First-principles data

Compound & Space group & System & Method & Remark & ΔM$_{tot}$ per vacancy [μ_B] \\
\hline
Zn$_2$Ir$_2$B & #71 & $\mathrm{V_{Zn}}^{×}$ & DFT (r2SCAN) & - & 0.00 \\
RuDySi & #62 & $\mathrm{V_{Dy}}^{×}$ & DFT (r2SCAN) & 4f moments left out & 0.00 \\
TiLi$_2$N$_2$ & #137 & $\mathrm{V_{N}}^{×}$ & DFT (r2SCAN) & - & 1 \\
Ba$_2$BiV$_2$O$_{11}$P & #14 & $\mathrm{v_{O}}^{×}$ & DFT (r2SCAN) & - & 0.00 \\
AlSi2S & P-3m1 & neutral S vacancy & hybrid DFT (HSE06) & - & 0.00 \\
Ca3Sc8ThO16 & Pmn21 & neutral O vacancy & DFT (r2SCAN) & - & 1.24 \\
Sr$_4$NaSiS$_4$ & #5 & $\mathrm{V_{S}}^{×}$ & DFT (r2SCAN) & - & 0.00 \\
SnIrTa & #216 & $\mathrm{V_{Ir}}^{×}$ & DFT (r2SCAN) & - & 0.00 \\
GeSi$_{35}$C$_{36}$ & #156 & $\mathrm{V_{Si}}^{×}$ & DFT (r2SCAN) & - & 0.00 \\
La$_2$N$_2$S & #15 & $\mathrm{V_{La}}^{×}$ & DFT (r2SCAN) & - & 0.32 \\
CaGaI3 & Pnma & neutral Ga vacancy & DFT (r2SCAN) & - & 1 \\
Zn$_2$Cd$_5$Hg$_2$Te$_3$Se$_6$ & #1 & $\mathrm{V_{Cd}}^{×}$ & r2SCAN+rVV10 & - & 0.00 \\
MoSi$_2$N$_4$ & #194 & $\mathrm{V_{N}}^{×}$ & DFT (r2SCAN) & - & 1 \\
Ag2CdGeSe4 & P-42m & neutral Ge vacancy & r2SCAN+rVV10 & - & 0.00 \\
zinc silicate phase II & - & $\mathrm{V_{O}}^{×}$ & hybrid DFT (HSE06) & - & 0.00 \\
TaHfC$_2$ & #227 & $\mathrm{V_{C}}^{×}$ & DFT (r2SCAN) & - & 0.00 \\